DFT results

SiSn (space group P63mc, No. 186) | GGA-PBE | formation energy from the elements 0.17 eV/atom
HfTi3Si4 (space group P21/m, No. 11), P21/m order with 30% unlike pairs | DFT-LDA | electronic DOS in a window of about ±0.4 eV centered on the Fermi energy 0.374 states/eV per atom | ΔE relative to the Pm configuration 3.049 meV/atom
MgZnO2 (space group P4/mmm, No. 123), -3% biaxial strain in the (001) plane | GW (G0W0@PBE) | theoretical VBM–CBM gap 3.37 eV; vs experimental value: Mg0.5Zn0.5O (alloy): band gap 4.5 eV (film, metastable solid solution)
InAgO (space group P4/mmm, No. 123), on the lattice of InNaO | GGA-PBE | mean distance to the closest neighbouring atom 2.306 angstrom | average distance from the Ag site to its 4 nearest neighbors 2.421 angstrom
ZnSnPBi (space group I212121, No. 24) | GGA-PBEsol | crystallographic density D_x 6.390 g/cm³ | mean distance to the closest neighbouring atom 2.513 angstrom | lattice parameter a 5.874 angstrom | b 6.038 angstrom | cell length c 12.43 angstrom | average distance from the Bi site to its 4 nearest neighbors 2.799 angstrom
MoCo2Al (space group Fm-3m, No. 225) | GGA-PBEsol (remark: doubtful) | formation energy from the elements -0.20 eV/atom
Fe5Co4Pt (space group P4/mmm) | EAM (force field) (remark: doubtful: it relaxed to a cell whose proportions differ from the given one's by over 8%) | average volume per atom 11.5 Å^3/atom
A7 Sb, -2.25% biaxial strain in the (10-10) plane, other dimensions held | GGA-PBE (remark: doubtful: the k-mesh, or the interpolation on it, may be too coarse) | electronic DOS in a window of about ±0.2 eV centered on the Fermi energy 0.111 states/eV per atom
Al3B3N4As2 (space group P3m1, No. 156), on the lattice of Al3B3N4P2 | rev-vdW-DF2 | electronic DOS in a window of about ±0.4 eV centered on the Fermi energy 0.126 states/eV per atom
cubic perovskite CsCdF3 (space group Pm-3m, No. 221), -2.4% biaxial strain in the (001) plane | PW91 | electron effective mass m* 0.41 m_0
SnSi3C2Ge2 (space group Cm, No. 8) | r²SCAN | average volume per atom 16.5 Å^3/atom
GaAl2BN4 (space group Ama2, No. 40) | PET-OMat-S (machine-learned potential) | bulk elastic modulus 216 GPa
cubic perovskite CsCaCl3, -3% biaxial strain in the (110) plane | r2SCAN+rVV10 (remark: without LO-TO splitting) | highest Γ-point phonon frequency 344 cm⁻¹
cinnabar HgTe, at 1 GPa | GGA-PBEsol | volumetric change -2.986 %
B2 TiZn (space group Pm-3m, No. 221) | GGA-PBEsol | average volume per atom 14.9 Å^3/atom
TiNbO4 (space group I-4m2, No. 119), +1.2% biaxial strain in the (001) plane | GGA-PBEsol | strain perpendicular to the (001) plane -2.034 %